[HISS] α-aluminum oxide [R-3c, no. 167], magnesium replacing aluminum (MgAl), net spin 2 μB at charge +1 and 1 μB at charge 0 (remark: from an extrapolated curve; such values missed their lab check): E_rel (q = +1, from the q = 0 geometry) = 1.55 eV, Huang–Rhys factor in charge state +1, starting from the geometry of charge state 0 = 25
[r²SCAN] HZO [Pc, no. 7], sulfur replacing oxygen (SO), on the O site with 2 Hf + 1 Zr neighbours at a mean 2.11 Å, net spin 1 μB at charge +3 and 0 μB at charge +2, in a metastable form at charge +2 (remark: one charge is never the lowest (negative U); from an extrapolated curve; such values missed their lab check): E_rel (q = +3, from the q = +2 geometry) = 1.16 eV, Huang–Rhys factor in charge state +3, starting from the geometry of charge state +2 = 34
[HSE06] monoclinic HfO2 [P21/c], In on Hf's site next to interstitial H, net spin 0 μB at charge 0 and 1 μB at charge -1 (remark: one charge is never the lowest (negative U); from an extrapolated curve; such values missed their lab check): E_rel (q = -1, from the q = 0 geometry) = 0.92 eV, Huang–Rhys factor in charge state -1, starting from the geometry of charge state 0 = 25
[r2SCAN with HSE06 band edges] c-silicon, substitutional selenium (SeSi) (remark: unreliable, as a larger cell changes the relaxation energy greatly): structural relaxation energy after a defect of charge +2 captures an electron = 0.09 eV